Calculated properties

I adsorbed on clean Ru(10-10), coverage 1.1 nm⁻², reaction I(g) → I(surface), lateral cell area of 0.92 nm²; r2SCAN+rVV10 (remark: this method missed its lab check; r2SCAN+rVV10's magnetism here may be an artefact); integral reaction energy at this coverage, averaged from zero coverage: -3.63 eV
hexagonal pentatitanium trisilicide (Ti5Si3) (P63/mcm), vacancy-mediated migration of Bi, substitutional on the Ti site, paired with V_Ti; r²SCAN (remark: not checked against measurements; activation energies built on it missed their lab check); energy barrier for migration parallel to [001]: 2.48 eV; upper bound on the migration barrier for three-dimensional diffusion: 3.78 eV; highest saddle-point energy for solute jumps, relative to the most stable solute–vacancy pair: 2.48 eV
periclase (magnesia), As_Mg, charge 0, 1 unpaired e⁻, defect conc. 1E20/cm³; r2SCAN + T-matrix and Boltzmann transport (remark: this method missed its lab check; leaves out scattering by the defect's spin or reorientation); κ_lat(200 K): 48.7 W m-1 K-1; κ_lat(400 K): 28.0 W m-1 K-1; κ_lat(600 K): 19.1 W m-1 K-1
C49-TiSi2(021), Si-terminated, with one top-plane Si replaced by Rh, axes a < c < b, Rh relaxes off the site; rev-vdW-DF2 (remark: the real surface would probably be partly covered by its own adatoms; not fully relaxed); Rh z-coordinate relative to the top atoms of the clean slab (positive towards vacuum): 0.08 Å; displacement Δr of Rh from its nominal lattice site: 0.85 Å; Rh–Si NN distance: 2.42 Å; Rh–Ti NN distance: 2.47 Å; Bader charge on Rh: -0.82 e; greatest distance moved by a host atom: 0.22 Å
pristine tetragonal SrTiO3(001) with TiO2 termination, etch step PF3(g) → F (on 1 Ti) + PF2 (on 1 O and 1 Ti) (PF3 breaking its P-F bond), lateral cell area of 1.21 nm²; transition-state theory on RPBE//r2SCAN+rVV10 (remark: not checked against measurements); log10 of the gas-surface reaction rate per open site in s⁻¹ at 1 Torr and 250 °C, gas phase as the initial state: -3.9; log10 of the gas-surface reaction rate per open site in s⁻¹ at 1 Torr and 600 °C, gas phase as the initial state: -1.9
bare Pt(111), C atom (in C5MoO5; bonded to O and Mo, and to Pt of the surface; one of 3 alike) of reacted Mo(CO)6 (split into C5MoO5 (on Pt) and CO (on Pt)), coverage 0.94 per nm²; r2SCAN on r2SCAN+rVV10 geometries (remark: other products may be lower); net Bader charge of the carbon atom in the ground state: 0.82 e; Bader atomic charge q(C) in the core-hole final state, hole charge counted: 0.16 e; Bader electrons gained by the adsorbate upon core-hole creation (overestimates the charge transfer): 0.95
Na on Pd's site in amorphous Pd80Si20, mean over sites; PBEsol on r2SCAN geometries (remark: not checked against measurements; a learned potential made the glass); substitution energy relative to bulk Na and bulk Pd: 0.82 eV
amorphous In2O3, O atom (bonded to 3 In; 2.86 Å from the defect) at interstitial H (charge -1; as a hydroxyl; nearest metals In at 2.6 Å, In at 2.7 Å, In at 2.8 Å, In at 2.8 Å and In at 2.9 Å); r²SCAN (remark: not checked against measurements; a learned potential made the glass; metals trap two of the electrons, and in HSE06 such forms are almost never as stable as charge +1; includes a lasting rearrangement of the glass; without the cell's charged background, about 0.2 eV higher per unit of positive charge; with the core hole its sign may differ); initial-state chemical shift of the O 1s binding energy from its mean in the defect-free film: -0.37 eV; defect-induced initial-state shift in the O 1s binding energy of the same atom: -0.02 eV
Ni at one outermost-plane N site of the N-terminated ε-TaN(10-11) slab; RPBE on rescaled rev-vdW-DF2 geometries (remark: the same calculation in rev-vdW-DF2 missed its lab check on pure metals); substitution energy (Ni taken from ferromagnetic solid Ni, N returned to gaseous NH3 minus 3/2 H2): 1.71 eV; ΔE_seg (this site minus the equivalent site at 4.8 Å depth): -3.22 eV
P6₃mc phase of ZnO with 1.39% of its zinc atoms replaced by vanadium (5.9×10²⁰ cm⁻³), periodic dopants in charge state q = 0, undoped lattice parameters from r2SCAN, w/o SOC; r²SCAN (remark: not checked against measurements); Fermi level position above the CBM (pristine host, same electron density, compensating jellium): 0.872 eV
TiN (Fm-3m), ordered alloy with Co on 1 of 8 Ti sites, neutral Ti7CoN8 cell of symmetry Fm-3m, in tension along [100], other stresses relaxed; r²SCAN; magnetic moment per 16-atom cell at 0% tensile strain: 2.57 μB; magnetic moment per 16-atom cell at 1% tensile strain: 2.57 μB; magnetic moment per 16-atom cell at 2.5% tensile strain: 2.54 μB; magnetic moment per 16-atom cell at 5% tensile strain: 2.51 μB; magnetic moment per 16-atom cell at 7.5% tensile strain: 2.47 μB; magnetic moment per 16-atom cell at 10% tensile strain: 2.43 μB
the reactant complex of the gas-phase ligand exchange Cu(P(CH3)3)(acac) + Si2H6 → CuH(P(CH3)3) + CH3C(O)CHC(CH3)OSiH2SiH3, singlet; acac: acetylacetonate; PW6B95-D3(BJ)//ωB97X-D3(BJ) (remark: not checked against measurements); enthalpy at 298 K with respect to the infinitely separated reactants: -32.8 kJ mol⁻¹
second transition structure in the aqueous cleavage of the Ga-O bond of Ga(OH)F(H2O)-OGa(OH)2(H2O) (a cluster model of Ga2O3) by H2O2 whose O-O bond stays intact, 3 further explicit waters, etchant at 1 mol/L, a path on which the metal first binds the new group; at this point: 2 H transfers; ωB97M-V/SMD//B3LYP-D4; Ga(central)–O(leaving) Wiberg index: 0.45; charge of the central Ga in Knizia's intrinsic atomic orbital scheme: 1.36 e; q_IAO(leaving O): -0.81 e
amorphous In-Ga-Zn-O (In:Ga:Zn = 5:1:3), O atom (bonded to 1 In, 1 Ga and 2 Zn; 3.17 Å from the defect) at an O vacancy holding one H (charge -1; as H on metal; the missing O was bonded to 2 In and 2 Zn; nearest metals Zn at 1.7 Å, Zn at 2.0 Å, In at 2.3 Å, In at 2.4 Å and Ga at 3.5 Å); LAK on r2SCAN geometries (remark: such values missed their lab check; a learned potential made the glass; it may ionize in a larger cell; metals trap two of the electrons, and in HSE06 such forms are almost never as stable as charge +1); oxygen-17 quadrupolar coupling C_Q: -2.24 MHz
amorphous Ga-Zn-O with Ga:Zn = 1:1, O atom (bonded to 2 Ga and 1 Zn at 1.83 to 2.06 Å), quenched structure 6, no defects; r²SCAN (remark: such values missed their lab check; a learned potential made the glass); oxygen-17 quadrupolar coupling C_Q: 5.25 MHz; quadrupole asymmetry parameter η: 0.53
amorphous In-Zn oxide (In:Zn = 1:3), Zn atom (bonded to 4 O; 2.67 Å from the defect) at interstitial H (charge -1; as H on metal; nearest metals Zn at 1.6 Å, Zn at 1.7 Å, Zn at 2.7 Å, In at 2.9 Å and Zn at 3.2 Å); HSE06 on r2SCAN geometries (remark: such values missed their lab check; a learned potential made the glass; usually not the lowest form at this charge; includes a lasting rearrangement of the glass); zinc-67 quadrupolar coupling C_Q: -8.2 MHz
4H-silicon carbide, Sc_Si, 4H polytype, charge 0, spin 1/2, on the quasi-cubic site of Si, about Cs symmetry, nucleus: Sc with 4 C at 2.10 to 2.16 Å, part of the defect, 2.16 Å from the atom with the most spin; PBEsol on HSE06 geometries (remark: transition-metal guests' couplings missed their lab check); a_iso(⁴⁵Sc): -13.6 MHz; anisotropic hyperfine constant b of ⁴⁵Sc (A∥ = a + 2b): 22.4 MHz
monoclinic zirconium oxide, (Al_Zr + Ge_Zr) complex, charge 0, spin 1/2, about C1 symmetry, nucleus: Ge with 4 O at 1.80 to 1.83 Å, part of the defect, 2.7 Å from the atom with the most spin; PBEsol on HSE06 geometries (remark: a lower, rearranged state exists; the isotropic part lacks core polarization); ⁷³Ge Fermi contact hyperfine interaction: 4.67 MHz; anisotropic ⁷³Ge hyperfine coupling constant b (A∥ = a + 2b): 0.10 MHz
polar orthorhombic (Pca21) ZrO2 with Ce on 6.25% of the cation sites, clamped to the polar phase's (001) plane at +2% biaxial strain, in its own lowest orientation, one quasi-random Zr30Ce2O64 cell; r2SCAN+rVV10 (remark: not checked against measurements); ΔE relative to the polar Pca2_1 film: -11.2 meV per formula unit
amorphous InGaZnO4 with 6.9 OH per nm², band of the rock of SiH3 bonded to O (2 modes per cell) at the reacting site before the step O-H* + O-SiH3* → (O)2SiH2* + H2 (earlier: SiH3(NiPr2) binds at O-H and loses NiPr2 as HNiPr2), 1.2 nm² cell; r2SCAN+rVV10 (remark: not checked against measurements; one small patch, and a learned potential made the glass); surface-normal component of the infrared intensity per cell: 31 km/mol
Ga(OH)2(H2O)-NH2 dissolved in water, pre-attack state, target bond denoted by the dash; ωB97M-V/SMD//B3LYP-D4; Ga(central)–N(leaving) Wiberg index: 0.44; charge of the central Ga in Knizia's intrinsic atomic orbital scheme: 1.38 e; q_IAO(leaving N): -0.79 e; highest occupied orbital eigenvalue ε_H: -10.715 eV; E_LUMO (possibly a diffuse state): 0.479 eV
otherwise H-terminated Si(001)-(2×1), reaction SnH3* + H* → SnH2* + H2(g) (elimination from an adsorbed fragment; the group's H leaves with the other site's H) at the two atoms of one dimer (Si-SnH3 and Si-H), periodic cell with a 2.36 nm² cross section; HSE06-D3(BJ)//r2SCAN+rVV10 (remark: not checked against measurements; the path's product lies well above the lowest); reaction energy to the separated products: 2.06 eV
cubic aluminum arsenide, (Te_As + V_Al) complex, most stable geometry for each charge state; HSE (remark: not checked against measurements); Fermi level above E_V at which the stable charge state changes between -1 and -2, for a hydrostatic volume change of -1.5%: 1.061 eV; Fermi level above E_V at which the stable charge state changes between -1 and -2, for a hydrostatic volume change of +1.5%: 1.087 eV; defect level (-1/-2) above E_v with +2% biaxial strain in the (001) plane, in the energetically preferred orientation: 0.987 eV; thermodynamic transition level (-1/-2) relative to the valence band maximum, uniaxial stress along [110] giving -1% strain, energetically preferred orientation: 1.022 eV; thermodynamic transition level (-1/-2) relative to the valence band maximum, uniaxial stress along [110] giving +1% strain, energetically preferred orientation: 1.065 eV
regular Si atom (as a self-trapping site) near the interface of SiO2 on Si(001), at a depth of 4.0 Å in amorphous SiO2 from interface 2, 4-fold coordinated by O; HSE (remark: one site in one model; shallow levels aren't counted); thermodynamically stable charge state across the entire band gap of Si: 0.00 e